Simulation summary

cesium magnesium bromide (P6_3/mmc, no. 194), (21-30) surface plane
functional: r²SCAN+rVV10
surface energy: 0.24 J/m2